Calculated properties

r2SCAN run on RbKBrI [P4/mmm, #123] finished: lattice constant a = 4.948 Å, lattice constant c = 7.115 Å
r2SCAN run on K2VFCl4 [P4/mmm, #123] finished: lattice constant a = 7.261 Å, lattice constant c = 3.883 Å